Computed values

| Compound | Space group | System | Functional | Remark | ΔE$_{sub}$ [eV] |
|---|---|---|---|---|---|
| GaAgSr$_{2}$ | Amm2, No. 38 | K$_{\mathrm{Sr}}$ center (next to 4 Ag and 3 Ga), site fraction 1/12 | PET-OMat-S (machine-learned potential) | - | 0.77 |
| AuMgBa$_{2}$ | R3m, No. 160 | Pb$_{\mathrm{Mg}}$ center, site fraction 1/7 | PBEsol | - | -0.49 |
| InPdHf | P31m, No. 157 | Sn$_{\mathrm{In}}$ center, site fraction 1/9 | r2SCAN | - | 0.00 |
| A15 V3Pt | Pm-3n | Cr substituting for Pt, 1 in 8 | PET-OMat-S (machine-learned potential) | - | 1.14 |
| HfGe$_{2}$ (hafnium digermanide) | P3$_{2}$12, No. 153 | Ta$_{\mathrm{Hf}}$ center, site fraction 1/9 | BEEF-vdW | doubtful: it includes the strain energy of another functional's geometry | 0.58 |
| In$_{3}$Hf$_{5}$ | P6$_{3}$/mcm, No. 193 | W$_{\mathrm{Hf}}$ center (8-fold site), site fraction 1/20 | r2SCAN | - | 0.87 |
| ordered GeS$_{0.125}$Se$_{0.875}$ | Pm, No. 6 | Br$_{\mathrm{Se}}$ center (site 3 of 5), site fraction 1/14 | LDA | - | -0.02 |
| ScSb$_{3}$S$_{6}$ | P2$_{1}$/m, No. 11 | P$_{\mathrm{S}}$ center (site 4 of 6), site fraction 1/24 | MACE-MPA-0+D3(BJ) (machine-learned potential) | - | 1.58 |
| In$_{3}$AsSb$_{2}$ | P$\bar{4}$m2, No. 115 | Sn$_{\mathrm{In}}$ center (site 3 of 4), site fraction 1/12 | PET-OMat-S (machine-learned potential) | - | 0.44 |
| PdRuSc$_{2}$ | P4/mmm, No. 123 | Nb$_{\mathrm{Sc}}$ center, site fraction 1/16 | GAM | doubtful: it includes the strain energy of another functional's geometry | 1.04 |
| HgCdSTe | R3m | P substituting for S, 1 in 7 | r2SCAN | - | 1.28 |
| ferroelectric LiTaO3 | R3c | Si substituting for O, 1 in 24 | PBEsol | - | 8.87 |
| AlCu$_{3}$Nb$_{2}$ | P6$_{3}$/mmc, No. 194 | Zr$_{\mathrm{Nb}}$ center, site fraction 1/12 | r2SCAN | - | -0.41 |
| SnLi$_{2}$GeS$_{4}$ | Cm, No. 8 | Bi$_{\mathrm{Sn}}$ center, site fraction 1/4 | WC | doubtful: it includes the strain energy of another functional's geometry | 1.14 |
| Al$_{7}$Fe$_{5}$La | C2, No. 5 | Zn$_{\mathrm{Al}}$ center (next to 7 Al, 6 Fe and 1 La), site fraction 1/14 | SevenNet-0 (machine-learned potential) | - | 0.50 |
| C15 Pt$_{2}$Eu | - | Ir$_{\mathrm{Pt}}$ center, site fraction 1/16 | SevenNet-l3i5 (machine-learned potential) | - | 0.84 |